Calculated properties

Crystal; Symmetry; System; Functional; Remark; Result
FeRu2Ta; Fm-3m, cubic; -; PBEsol+DMFT; -; "maximum dynamically screened moment of a d shell in the paramagnetic state 2.846 Bohr magnetons; instantaneous d-shell moment (maximum over sites) 3.007 Bohr magnetons"
beta-Si3N4; P63/m; Pd substituting for Si, 1 in 18; PBEsol+DMFT; -; "maximum dynamically screened moment of a d shell in the paramagnetic state 0.387 Bohr magnetons; instantaneous d-shell moment (maximum over sites) 1.135 Bohr magnetons"
C4Si3Ti; Cm, monoclinic; -; PBEsol+DMFT; -; "maximum dynamically screened moment of a d shell in the paramagnetic state 0.019 Bohr magnetons; instantaneous d-shell moment (maximum over sites) 1.441 Bohr magnetons"
L12-ordered CoPt3; -; Re_Co center, sublattice concentration 1/8; PBEsol+DMFT; -; "maximum dynamically screened moment of a d shell in the paramagnetic state 1.807 Bohr magnetons; instantaneous d-shell moment (maximum over sites) 1.990 Bohr magnetons"
InN2Ti3; P6_3/mmc, hexagonal; V_Ti^{×} center (6-fold site), 48-atom host supercell; PBEsol+DMFT; -; "maximum dynamically screened moment of a d shell in the paramagnetic state 0.167 Bohr magnetons; instantaneous d-shell moment (maximum over sites) 1.541 Bohr magnetons"
FeGeOSe; Pca2_1, orthorhombic; 2D form, 2-layer; PBEsol+DMFT; not the ground state; "maximum dynamically screened moment of a d shell in the paramagnetic state 3.819 Bohr magnetons; instantaneous d-shell moment (maximum over sites) 3.856 Bohr magnetons"
BFe4Lu; P6/mmm, hexagonal; -; PBEsol+DMFT; -; "maximum dynamically screened moment of a d shell in the paramagnetic state 1.476 Bohr magnetons; instantaneous d-shell moment (maximum over sites) 2.204 Bohr magnetons"
Mn4CoPt3; Pmmm; -; PBEsol+DMFT; -; "maximum dynamically screened moment of a d shell in the paramagnetic state 3.823 Bohr magnetons; instantaneous d-shell moment (maximum over sites) 3.940 Bohr magnetons"
FeMgP2Ru; I-4m2, tetragonal; V_Ru^{×} center, 25-atom host supercell; PBEsol+DMFT; -; "maximum dynamically screened moment of a d shell in the paramagnetic state 0.340 Bohr magnetons; instantaneous d-shell moment (maximum over sites) 1.692 Bohr magnetons"
antiperovskite Mn4N; Pm-3m; In substituting for Mn (12-fold site), 1 in 32; PBEsol+DMFT; -; "maximum dynamically screened moment of a d shell in the paramagnetic state 3.874 Bohr magnetons; instantaneous d-shell moment (maximum over sites) 3.961 Bohr magnetons"
Al2NiPt; Fm-3m, cubic; -; PBEsol+DMFT; -; "maximum dynamically screened moment of a d shell in the paramagnetic state 0.067 Bohr magnetons; instantaneous d-shell moment (maximum over sites) 0.931 Bohr magnetons; quasi-particle mass in units of the bare band mass 1.139"
PdFe5Pt; Cm; -; PBEsol+DMFT; -; "maximum dynamically screened moment of a d shell in the paramagnetic state 2.385 Bohr magnetons; instantaneous d-shell moment (maximum over sites) 2.673 Bohr magnetons"
Mn2SSe2; R-3m; sheet, 2 layers; PBEsol+DMFT; -; "maximum dynamically screened moment of a d shell in the paramagnetic state 3.859 Bohr magnetons; instantaneous d-shell moment (maximum over sites) 3.992 Bohr magnetons"
VPt3; Pm-3m; -; PBEsol+DMFT; -; "maximum dynamically screened moment of a d shell in the paramagnetic state 1.352 Bohr magnetons; instantaneous d-shell moment (maximum over sites) 2.214 Bohr magnetons"
MnCr2TiSe6; R3; Sn substituting for Cr (site 1 of 2), 1 in 6; PBEsol+DMFT; -; "maximum dynamically screened moment of a d shell in the paramagnetic state 4.662 Bohr magnetons; instantaneous d-shell moment (maximum over sites) 4.701 Bohr magnetons"
Mn4GaAl; -; (100) film, about 8 Å thick ({110} on the underlying tetragonal axes); PBEsol+DMFT; -; "maximum dynamically screened moment of a d shell in the paramagnetic state 0.827 Bohr magnetons; instantaneous d-shell moment (maximum over sites) 2.248 Bohr magnetons; quasi-particle mass in units of the bare band mass 1.802"